Calculated properties

| Crystal | Case | Theory | Result |
|---|---|---|---|
| gaseous PtOF2⁺ | doublet, cation of: difluorooxoplatinum | ωB97X-D3(BJ) | d(Pt–O) 1.655 Å; central atom–ligand distance d(Pt–F) 1.800 Å; F–Pt–F angle 118 °; bond angle ∠(F–Pt–O) 121 ° |
| product complex of the gas-phase ligand exchange Pt(acac)2 + SiH2Cl2 → Pt(acac)Cl + SiH2ClOC(CH3)(CHC(CH3)(O)) | singlet; acac: acetylacetonate | ωB97X-D3(BJ) | platinum–oxygen distance for the bond that the reaction cleaves 3.30 Å; MBO of the Pt–O bond that breaks in the reaction 0.00; silicon–chlorine distance for the bond that the reaction cleaves 3.37 Å; MBO of the Si–Cl bond that breaks in the reaction 0.07; Pt–Cl distance (bond formed in the reaction) 2.29 Å; Mayer bond order of the new Pt–Cl bond made by the reaction 0.76 |